Computed values

* InGaAs2, As recoil, CuAu-type ordered zinc blende, 2 Ga + 2 In nearest neighbours, 144-atom supercell, 0 K, PKA ≈3° from [111] and 70° from the nearest bond, impact parameter 2.2 Å to the As atom 3.3 Å ahead along the path: r2SCAN molecular dynamics (remark: not checked against measurements) threshold displacement energy for any permanent damage 9.52 eV, E_d (Frenkel defect, not necessarily of the primary knock-on atom) 9.52 eV